[DFT-r2SCAN] Ga4P3As (Pm): unit-cell edge length a = 6.747 angstrom, lattice constant b = 3.894 angstrom, unit cell dimension c = 12.90 angstrom
[DFT-r2SCAN] ordered ThPbI0.5Br5.5 (P1): mean atomic volume = 38.3 Å^3/atom
[DFT-HSE06] MgZnTe2 (Pna21): calculated bandgap energy = 2.74 eV
[r²SCAN+D3(BJ)] ScSbSeTe2 (C2/m): formation energy = -0.94 eV/atom